Bi$_2$RuZr$_6$ [#189]
functional: DFT (r2SCAN)
electrical resistivity at 300 K: 167 micro-ohm cm

Heusler Cu2HfAl [Fm-3m]
functional: DFT (PBEsol)
electrical resistivity at 300 K: 13 micro-ohm cm

IrLi$_2$Si [#216]
functional: DFT (r2SCAN)
electrical resistivity at 300 K: 9 micro-ohm cm

LaRuSi2 [P21/m]
functional: DFT (r2SCAN)
electrical resistivity at 300 K: 43 micro-ohm cm

Th$_2$Sb$_2$AsSe [#99]
functional: DFT (PBEsol)
electrical resistivity at 300 K: 12 micro-ohm cm

Sc$_2$PtN$_2$ [#139]
functional: DFT (PBEsol)
electrical resistivity at 300 K: 10 micro-ohm cm

CdAu$_2$Rb$_2$ [#71]
functional: DFT (r2SCAN)
electrical resistivity at 300 K: 19 micro-ohm cm

InLaSb$_2$ [#63]
functional: DFT (PBEsol)
electrical resistivity at 300 K: 30 micro-ohm cm

Rh$_3$Tc [#194]
functional: DFT (PBEsol)
electrical resistivity at 300 K: 10 micro-ohm cm

CuCaSbF [#129]
functional: DFT (PBEsol)
electrical resistivity at 300 K: 35 micro-ohm cm

ZrTiAs [I4/mmm]
functional: DFT (PBEsol)
electrical resistivity at 300 K: 20 micro-ohm cm

Ag$_2$MgLi [#225]
functional: DFT (r2SCAN)
electrical resistivity at 300 K: 6 micro-ohm cm